Compound & Space group & Case & Theory & Remark & Result \\
\hline
HfNb2C3 & P-3m1 & - & r2SCAN+SOC & - & density of states N(E) averaged over approximately EF ± 0.2 eV 0.261 states/eV per atom \\
LaCuIn2 & Cmcm & (110)-oriented surface, 8.3 Å thick & HSE06 & - & density of states N(E) averaged over approximately EF ± 0.2 eV 0.625 states/eV per atom \\
AuCrTe2 & R-3m & (11-20) surface, 7.9 Å film & r2SCAN & - & density of states N(E) averaged over approximately EF ± 0.2 eV 0.117 states/eV per atom; spin polarisation near the Fermi level 57.28 %; highest spin moment of any atom 3.522 Bohr magnetons \\
Hf2TaIr & P4/mmm & - & LDA & - & density of states N(E) averaged over approximately EF ± 0.2 eV 0.869 states/eV per atom; avg. Fermi velocity vF 3.766 10⁵ m/s \\
Rh3CuGa4 & I4/mmm & (100)-oriented surface, 10.1 Å thick & HSE06 & - & density of states N(E) averaged over approximately EF ± 0.2 eV 0.371 states/eV per atom \\
Hf2TaSi2 & P4/mbm & (100)-oriented surface, 16.9 Å thick & PBEsol & - & density of states N(E) averaged over approximately EF ± 0.2 eV 0.634 states/eV per atom \\
Fe3RhCo2 & P4/mmm & - & HISS & - & density of states N(E) averaged over approximately EF ± 0.2 eV 0.165 states/eV per atom; spin polarisation near the Fermi level 18.63 %; highest spin moment of any atom 3.562 Bohr magnetons \\
Hf3Ti2TaN6 & C2/m & (010)-oriented surface, 14.0 Å thick & r2SCAN & - & density of states N(E) averaged over approximately EF ± 0.2 eV 0.416 states/eV per atom \\
Ca3RhIn3Ge2 & P-62m & (10-10)-oriented surface, 6.3 Å thick & WC & - & density of states N(E) averaged over approximately EF ± 0.2 eV 0.848 states/eV per atom \\
La2RhAs2 & P6_3/mmc & (11-20)-oriented surface, 4.2 Å thick & rev-vdW-DF2 & - & density of states N(E) averaged over approximately EF ± 0.2 eV 0.750 states/eV per atom \\
Zr3RuFe2 & P4/mmm & (101)-oriented surface, 9.0 Å thick & HSE06 & - & density of states N(E) averaged over approximately EF ± 0.2 eV 0.419 states/eV per atom; spin polarisation near the Fermi level -2.57 %; highest spin moment of any atom 2.526 Bohr magnetons \\
RhPdAs & P-62m & (10-10)-oriented surface, 22.3 Å thick & r2SCAN & - & density of states N(E) averaged over approximately EF ± 0.2 eV 0.310 states/eV per atom \\
ZrCuGa & Pnma & (100)-oriented surface, 6.5 Å thick & r2SCAN & - & density of states N(E) averaged over approximately EF ± 0.2 eV 0.915 states/eV per atom \\
Hf3IrAu2Al3 & P-62m & (10-10) surface, 17.3 Å film & LDA & - & density of states N(E) averaged over approximately EF ± 0.2 eV 0.545 states/eV per atom \\
Si2C & I4_1/amd & (110)-oriented surface, 5.7 Å thick & HSE06 & - & density of states N(E) averaged over approximately EF ± 0.2 eV 0.258 states/eV per atom \\
Si2CGe & C2/m & - & LDA & - & density of states N(E) averaged over approximately EF ± 0.2 eV 0.115 states/eV per atom \\
Ta2MnFe & P4/mmm & (110)-oriented surface, 6.4 Å thick & r2SCAN & - & density of states N(E) averaged over approximately EF ± 0.2 eV 0.841 states/eV per atom; spin polarisation near the Fermi level -6.51 %; highest spin moment of any atom 3.001 Bohr magnetons \\
Mg6In2N & Fm-3m & (111)-oriented surface, 10.2 Å thick & HSE06 & - & density of states N(E) averaged over approximately EF ± 0.2 eV 0.376 states/eV per atom \\
Hf2TiSe6 & P-31m & freestanding sheet, N = 4 layers & LDA & - & density of states N(E) averaged over approximately EF ± 0.2 eV 0.164 states/eV per atom \\
V5GaAl2 & I4/mmm & - & PBEsol & - & density of states N(E) averaged over approximately EF ± 0.2 eV 0.864 states/eV per atom \\
Nb2V2C3 & C2/m & - & r2SCAN & - & density of states N(E) averaged over approximately EF ± 0.2 eV 0.500 states/eV per atom \\
Ga3Bi & P6_3/mmc & (10-10)-oriented surface, 17.1 Å thick & PBEsol+D3(BJ) & doubtful & density of states N(E) averaged over approximately EF ± 0.2 eV 0.360 states/eV per atom \\
VMo & Fd-3m & (110)-oriented surface, 12.9 Å thick & r2SCAN & - & density of states N(E) averaged over approximately EF ± 0.2 eV 0.951 states/eV per atom \\
PtAu & Cmmm & (100)-oriented surface, 9.7 Å thick & vdW-DF3-opt1 & doubtful & density of states N(E) averaged over approximately EF ± 0.2 eV 0.772 states/eV per atom \\
SrRuPF & P4/nmm & (100)-oriented surface, 10.0 Å thick & vdW-DF3-opt1 & - & density of states N(E) averaged over approximately EF ± 0.2 eV 0.289 states/eV per atom \\
SmNi4Sn2 & I4/mcm & (100) surface, 7.6 Å film & PBEsol & - & density of states N(E) averaged over approximately EF ± 0.2 eV 2.201 states/eV per atom; spin polarisation near the Fermi level 61.77 %; highest spin moment of any atom 5.636 Bohr magnetons \\
U2Pt2In & P4/mbm & (100)-oriented surface, 3.8 Å thick & PBEsol & not the ground state & density of states N(E) averaged over approximately EF ± 0.2 eV 2.596 states/eV per atom; spin polarisation near the Fermi level 56.69 %; highest spin moment of any atom 2.099 Bohr magnetons \\
RhNiZn2 & Fm-3m & (110)-oriented surface, 6.2 Å thick & LDA & - & density of states N(E) averaged over approximately EF ± 0.2 eV 0.642 states/eV per atom \\
RuPt & P4/mmm & (110)-oriented surface, 11.4 Å thick & vdW-DF-cx & - & density of states N(E) averaged over approximately EF ± 0.2 eV 1.466 states/eV per atom \\
Hf2MoZn2 & Cmmm & (100)-oriented surface, 5.4 Å thick & BEEF-vdW & - & density of states N(E) averaged over approximately EF ± 0.2 eV 1.023 states/eV per atom \\
Pt2Cu5 & C2/c & (001) surface, 10.2 Å film & HSE06 & doubtful & density of states N(E) averaged over approximately EF ± 0.2 eV 0.245 states/eV per atom \\
SrScPt2Ga2 & P-3m1 & - & PBEsol & - & density of states N(E) averaged over approximately EF ± 0.2 eV 0.571 states/eV per atom; VRH shear modulus G 30.98 GPa; isotropic Young's modulus in the Voigt–Reuss–Hill (VRH) scheme 83.05 GPa; single-crystal elastic constant C11 174.4 GPa; single-crystal elastic constant C12 99.60 GPa; single-crystal elastic constant C13 47.03 GPa \\